Hf3Ti5C2N4 (space group P1) by HSE06 (remark: doubtful: it includes the strain energy of another functional's geometry) → E_f -1.34 eV atom⁻¹
CsNaHgTe2 (space group I-4m2), point defect Te(Hg)^{0}, simulation box of 45 atoms by rSCAN → calculated largest spacing between adjacent energy levels near the Fermi level 0.757 eV, calculated energy gap between occupied and unoccupied states 0.757 eV
L12 Ni3Ge (space group Pm-3m), (311) surface, 4.3 Å film by r2SCAN → calculated band gap Eg 0.00 eV
BaGa4O7 (space group Pmn21), point defect Zn(Ga) (site 2 of 2), 1/16 substitution by PBEsol → ΔE_sub 3.18 eV
Hf3Ta4NbC8 (space group Cm), point defect O(C) (site 2 of 8), 1/24 substitution by r2SCAN → D(E) averaged from about 0.4 eV below to about 0.4 eV above EF 0.259 states/eV per atom
BaInVF6 (space group P3m1), point defect Vac(F)^{0} (site 1 of 2), relative to the pure elements, supercell of 27 atoms by r2SCAN → formation enthalpy 5.22 eV
CaPtGeSi2(1 0 0) surface (space group I4mm), 8.5 Å thick by LDA → vacuum work function 4.44 eV
Bi3InS6(0 1 0) surface (space group P21/m), 8.0 Å thick by SCAN+rVV10 → valence band maximum below the vacuum level 5.75 eV
FeAl6 (space group Cmcm) by PBEsol → reflectivity at 589 nm 62.58 %, index of refraction at 589 nm 4.864, Im(ñ) at 589 nm 4.196, index of refraction at 193 nm 0.479, Im(ñ) at 193 nm 2.540
ordered BeS0.5Se0.5 (space group P-4m2), point defect As(S), 1/16 substitution by HSE06 → unit-cell parameter a 3.551 Å, length of lattice vector c 4.986 Å, average distance from the dopant site to its 4 nearest neighbors 2.243 Å, relative change in volume per atom 0.607 %
SnGe3Te4 (space group Amm2) by revTPSS (remark: doubtful: it includes the strain energy of another functional's geometry) → E_f -0.08 eV atom⁻¹
Hf2ZrNbN4(11-20) surface (space group R-3m), 6.3 Å thick by r2SCAN+D3(BJ) → surface energy γ 3.12 J/m2
PbCl2-type europous chloride(0 1 0) surface, 8.8 Å thick by PBEsol → valence band maximum below the vacuum level 3.58 eV
Ca3Pt7Al2 (space group C2/m), point defect Al(Ca)^{0} (20-fold site), relative to the pure elements, supercell of 36 atoms by HSE06 (remark: doubtful: it includes the strain energy of another functional's geometry) → formation enthalpy 2.13 eV
Cr2MnZnF8 (space group C2/m) by MACE-MPA-0 (machine-learned potential) (remark: not the ground state; without LO-TO splitting) → highest-frequency Γ mode without LO–TO splitting 489 cm^-1
Hf2CrN3(0 0 1) surface (space group Immm), 13.8 Å thick by r2SCAN → calculated band gap Eg 0.00 eV